formula, symmetry, case, expt., theory, theoretical electronic band gap [eV]
K₄SSe, R3̄m, -, -, PBEsol, 2.16
Sn₃SeS₅, R3, -2.25% axial strain in the [112̄0] direction, -, DSH, 2.27
Ti₃WPd₂, Cmmm, at p = 3 GPa, -, HSE12s+SOC, 0.00
AgTe2, C2/c, -, -, HSE06, 0.00
Zr3Ti6CN2, C2/m, -, -, HSE06, 0.00
ilmenite-type zinc metatitanate, R3̄, -, band gap 3.06 eV, PBEsol, 3.07
HfPt2Se5Te, Cm, -, -, DSH+SOC, 0.73
Zr₂Ti₄CuAgN₂, I4/mmm, -, -, PBEsol, 0.00
PbMg₄SeTe₄, I4/mmm, at p = 4 GPa, -, LDA, 0.31
Pb3HgSn2Te6, Amm2, -, -, MS-PBEl, 0.00
LiBrF2, R-3m, -, -, r²SCAN-L, 0.74
Li2H6PtO6, P-3, -0.75% biaxial strain in the (0001) plane, -, r²SCAN+D3(BJ), 3.11
CdMg₃S₂Te₂, Pm, -, -, B1WC, 1.83
TiNb₂C₂, Immm, -, -, BEEF-vdW, 0.00
RuIrGe₂, P4/mmm, -, -, r²SCAN-L, 0.00
SiGe, P4₃22, +1.2% axial strain in the [001] direction, "Si0.5Ge0.5 (alloy, amorphous): optical gap 1.43 eV (film, hydrogenated a-Si,Ge:H, about 50 at.% Ge, magnetron sputtered, Tauc plot)", HSEsol, 0.93
Mg₂Rh, C2/m, -, -, r²SCAN+rVV10, 0.00
trithorium tetraphosphide (Th₃P₄), R3̄m, -, "Th3P4 (Th3P4 type, I-43d): band gap 0.43 eV", mTASK, 0.48
HgV2O6, Amm2, -, -, r2SCAN, 1.58
tetragonal strontium acetylide, -, biaxially strained by +1.2% in the (110) plane, -, GLLB-SC, 3.84
InAl₅As₃Sb₃, P3m1, -, -, HSE06, 1.04
La4In2O, I4/mmm, -, -, HSE06, 0.00
Sr4SSe3, R-3m, -, -, r²SCAN+D3(BJ), 2.64
Cu₂HgSnTe₄, I4̄2m, -, -, optPBE-vdW, 0.00